First-principles data

Hf-site Zn near the a-HfO2/a-InGa3Zn2O8 interface, 1.7 Å into the amorphous HfO2 from interface 1, at a site bonded to 6 O / HISS (remark: one site in one model; shallow levels aren't counted) / stable charge with the Fermi level at the VBM of amorphous InGa3Zn2O8: 0.00 e / stable charge with the Fermi level at the CBM of amorphous InGa3Zn2O8: -2 e